{"formula": "Sn2In3RhSr3", "sg": "P-62m, no. 189", "xc": "DFT-r2SCAN", "reflectance dip wavelength [nm]": 400, "reflectance at the local minimum of the reflection spectrum [%]": 47}
{"formula": "Co5Ge3", "sg": "C2/c, no. 15", "xc": "DFT-r2SCAN", "E_form [eV atom⁻¹]": 0.0}
{"formula": "MgCu2SiTe4", "sg": "I-42m, no. 121", "xc": "r2SCAN+rVV10 shifted to the HSE06 gap", "calculated E_onset − Eg [eV]": 0.13, "optical absorption edge at 10 μm⁻¹ (direct transitions only) [eV]": 2.18, "linear absorption coefficient (direct transitions, 589 nm) [per μm]": 7.0, "theoretical maximum power conversion efficiency of a 0.5 μm thick solar cell from direct absorption [%]": 26.1}
{"formula": "CuYOSe", "sg": "P4/nmm, no. 129", "xc": "DFT-r2SCAN", "bulk-to-shear modulus ratio": 2.31, "vl [km/s]": 4.78, "vt [km/s]": 2.50, "mean sound speed [km/s]": 2.80, "θ_Debye [K]": 328, "minimum lattice thermal conductivity κ_min [W/m·K]": 0.84}
{"formula": "MoHfO4", "sg": "C2/m, no. 12", "xc": "r2SCAN+U", "unsigned quadrupole coupling constant (QCC) of Mo [MHz]": 5.20, "maximum molybdenum nuclear quadrupole resonance (NQR) frequency [MHz]": 1.54}
{"formula": "CoFrCl3", "sg": "P6_3/mmc, no. 194", "xc": "r2SCAN+U+rVV10", "Weiss temperature [K]": -33}
{"formula": "GaAuSc", "sg": "Pnma, no. 62", "xc": "DFT-r2SCAN", "mean atomic volume [Å³ per atom]": 18}
{"formula": "Ru4Zr3Sb", "sg": "R-3m, no. 166", "xc": "DFT-r2SCAN", "average Bader volume of Zr [Å^3]": 12.7, "average Bader volume of Ru [Å^3]": 19.8, "average Bader volume of Sb [Å^3]": 19.2}
{"formula": "Cu2ZrAs2", "sg": "P-3m1, no. 164", "xc": "DFT-r2SCAN", "reflectance dip wavelength [nm]": 650, "reflectance at the local minimum of the reflection spectrum [%]": 44}
{"formula": "CoZrMg", "sg": "Cmcm, no. 63", "xc": "DFT-r2SCAN", "Bader partial charge averaged over Mg sites [e]": 0.53, "Bader partial charge averaged over Zr sites [e]": 1.24, "Bader partial charge averaged over Co sites [e]": -1.77}
{"formula": "Y4PTeS2", "sg": "P2/m", "xc": "DFT-r2SCAN", "color coordinate L*": 58, "CIE a*": 18, "CIE b*": 10, "C*ab": 20}
{"formula": "MoCu2O4", "sg": "Fd-3m, no. 227", "xc": "DFT-HSE06", "calculated direct band gap [eV]": 1.99, "calculated band-gap energy (incl. SOC) [eV]": 1.96}
{"formula": "Mg3Pt12Cu", "sg": "P4/mmm", "xc": "DFT-r2SCAN", "minimum Pt–Cu interatomic distance [angstrom]": 2.73, "NN Pt–Pt separation [angstrom]": 2.73, "minimum Mg–Pt interatomic distance [angstrom]": 2.77}
{"formula": "CaMgGe2S6", "sg": "C2/c", "xc": "DFT-r2SCAN", "conduction-band density-of-states effective mass [m_0]": 0.53, "conduction-band effective DOS at 300 K [cm⁻³]": 9.7e+18, "energy separation to the next conduction band [eV]": 0.56, "effective hole mass [m_0]": 1.3, "density of states effective mass of holes [m_0]": 1.8, "Nv at 300 K [cm⁻³]": 6.2e+19}
{"formula": "BaCu2Ga3", "sg": "P6/mmm", "xc": "DFT-r2SCAN", "average Bader volume of Ba [Å^3]": 24.5, "average Bader volume of Cu [Å^3]": 15.6, "average Bader volume of Ga [Å^3]": 19.1}
{"formula": "Co12SmB6", "sg": "R-3m, no. 166", "xc": "DFT-r2SCAN", "samarium 5d occupation number per atom": 2.1, "samarium 5d band centre (filled states only, Fermi level at zero) [eV]": -2.98, "cobalt 3d occupation number per atom": 7.8, "cobalt 3d band centre (filled states only, Fermi level at zero) [eV]": -2.31, "boron 2p occupation number per atom": 2.7, "boron 2p band centre (filled states only, Fermi level at zero) [eV]": -4.38}
{"formula": "AgLaI4", "sg": "C2/m, no. 12", "xc": "r2SCAN + spin-orbit coupling", "valence-band spin-splitting energy [meV]": 0.00, "spin-splitting parameter α of the valence band [eV Å]": 0.00, "conduction-band spin splitting [meV]": 0.00, "linear spin-splitting coefficient of the conduction band [eV Å]": 0.00}
{"formula": "MoCsF5", "sg": "C2/c, no. 15", "xc": "r2SCAN+U", "Bader partial charge averaged over Cs sites [e]": 0.95, "Bader partial charge averaged over Mo sites [e]": 2.63, "Bader partial charge averaged over F sites [e]": -0.72}
{"formula": "triplite LiCuSO4F", "xc": "r2SCAN+U", "calculated bandgap [eV]": 2.6}
{"formula": "VAgICl6", "sg": "P1, no. 1", "xc": "r2SCAN+rVV10", "conduction-band density-of-states effective mass [m_0]": 5.6, "conduction-band effective DOS at 300 K [cm⁻³]": 3.3e+20, "CB1–CB2 separation within the CBM spin channel [eV]": 0.29, "energy separation to the opposite-spin conduction band minimum [eV]": 0.73, "effective hole mass [m_0]": 4.1, "density of states effective mass of holes [m_0]": 3.4}
{"formula": "Pt8PdCa3", "sg": "R3m, no. 160", "xc": "DFT-r2SCAN", "NN Pt–Pt separation [angstrom]": 2.66, "minimum Pd–Pt interatomic distance [angstrom]": 2.97, "minimum Ca–Pt interatomic distance [angstrom]": 3.02}
{"formula": "Ca12Pd6Sn", "sg": "Im-3", "xc": "DFT-r2SCAN", "total magnetic moment per atom [μ_B/atom]": 0.1}
{"formula": "ZrTlCsF6", "sg": "P312, no. 149", "xc": "DFT-r2SCAN", "minimum Zr–F interatomic distance [angstrom]": 2.02, "minimum Tl–F interatomic distance [angstrom]": 2.76, "minimum Cs–F interatomic distance [angstrom]": 3.04}
{"formula": "CrMo4Nb", "sg": "P4/mmm, no. 123", "xc": "DFT-r2SCAN", "average Bader volume of Nb [Å^3]": 14.5, "average Bader volume of Mo [Å^3]": 16.5, "average Bader volume of Cr [Å^3]": 12.2}